DFT results

## monoclinic BaVO(H2PO4)(PO4)·H2O (space group P21/c)
HSE06 hybrid DFT results
maximum magnitude of the atomic-sphere moment μ(V): 0.72 μB
maximum magnitude of the atomic-sphere moment μ(O): 0.10 μB

## tetragonal Ti2Ce2O5S2 (space group I4/mmm)
HSE06 hybrid DFT results
maximum magnitude of the atomic-sphere moment μ(Ce): 0.95 μB

## ZnCoIrO6 (space group P-31c)
HSE06 hybrid DFT results
maximum magnitude of the atomic-sphere moment μ(Ir): 0.86 μB
maximum magnitude of the atomic-sphere moment μ(O): 0.30 μB
maximum magnitude of the atomic-sphere moment μ(Co): 0.14 μB

## rhombohedral Mo2TaSe4S2 (space group R3m)
HSE06 hybrid DFT results
maximum magnitude of the atomic-sphere moment μ(Ta): 0.38 μB